DFT results

Mg4Ag3Ga4 [C2/m] was studied in DFT (r2SCAN), where its partial DOS of Ag 4d states at EF per eV and Ag atom equals 0.049, its partial DOS of Ga 4s states at EF per eV and Ga atom equals 0.073 and its partial DOS of Ga 4p states at EF per eV and Ga atom equals 0.42.

FeLuNaO3 [#63] was studied in hybrid DFT (HSE06), where its calculated band gap equals 2.40 eV.

Within DFT (r2SCAN), Pt2Rh9Co [#123] is found to have a density of states at the Fermi energy of 1.19 per eV per atom.

Ni3CoLa2Sb4 [#115] was studied in DFT (r2SCAN), where its Ni 3d orbital occupancy per atom equals 9.0, its band center ε_3d − EF of occupied Ni states equals -2.00 eV, its Sb 5s orbital occupancy per atom equals 1.6, its band center ε_5s − EF of occupied Sb states equals -10.05 eV, its Sb 5p orbital occupancy per atom equals 3.6 and its band center ε_5p − EF of occupied Sb states equals -3.75 eV.